Simulation summary

When CoH(PF3)3 adsorbed on Co/Si-terminated CoSi2(110) is calculated with rev-vdW-DF2, the shortest Co–Si bond length between adsorbate and surface is 2.29 Å, the nearest-neighbour distance from adsorbate Co to surface Co is 2.54 Å, the shortest P–Co bond length between adsorbate and surface is 2.13 Å, the shortest H–Co bond length between adsorbate and surface is 1.66 Å, the longest Co-P bond length in the adsorbate is 2.79 Å and the longest F-P bond length in the adsorbate is 1.61 Å.